DFT-r2SCAN predicts that Cs4Np3Si4O17 (C2/m) has a shortest Si–O bond length of 1.62 angstrom, a shortest Np–O bond length of 2.01 angstrom and a shortest Cs–O bond length of 2.99 angstrom.